Q: What does PBEsol give for lead(II) zirconate [P4mm, No. 99] (on the lattice of PbSnO3)?
A: The electron effective mass is 0.31 m_0.

Q: What does rMGGAC give for NbTaPb$_4$Li$_6$N$_8$ [C2, No. 5]?
A: The electron effective mass is 0.61 m_0.

Q: What does r2SCAN+D3(BJ) give for SnAg$_2$Cl$_6$ [R-3, No. 148]?
A: The electron effective mass is 0.63 m_0.

Task: estimate the PBEsol result for Al$_2$Ga$_5$N$_7$ [Imm2, No. 44] (Imm2 order with 29% unlike pairs).
Answer: electron effective mass 0.20 m_0